DFT results

r2SCAN meta-GGA gives a substitutional Pb impurity at the Sb site in Ti$_{6}$VSb$_{2}$ [P$\bar{6}$2m, no. 189] (1 in 6) a ΔE$_{sub}$ of 1.24 eV. DFT (PBEsol) gives a substitutional Ti impurity at the Hf site in HfSb [P2$_{1}$3, no. 198] (1 in 16) a ΔE$_{sub}$ of 0.21 eV. r2SCAN meta-GGA gives Cl substituting for Se in Rh2AgSe4 [I41/amd] (1 in 16) a ΔE$_{sub}$ of -0.48 eV. DFT (PBEsol) gives a substitutional Bi impurity at the Co site in TiCoGe [P31m, no. 157] (1 in 9) a ΔE$_{sub}$ of 3.35 eV. r2SCAN+D3(BJ) predicts that a substitutional Sn impurity at the Hf site (next to 1 C and 4 N) in Hf$_{8}$C$_{3}$N$_{4}$ [C2/m, no. 12] (1 in 16) has a ΔE$_{sub}$ of 5.27 eV. r2SCAN meta-GGA predicts that Bi substituting for V in V2AlC MAX phase [P63/mmc] (1 in 16) has a ΔE$_{sub}$ of 6.67 eV. MACE-MPA-0 (machine-learned potential) gives S substituting for O (site 2 of 4) in Na4GeO4 [P-1] (1 in 16) a ΔE$_{sub}$ of 2.48 eV. rev-vdW-DF2 gives a substitutional Cr impurity at the Si site in gupeiite (triiron silicide) (1 in 8) (remark: doubtful: it includes the strain energy of another functional's geometry) a ΔE$_{sub}$ of 1.62 eV.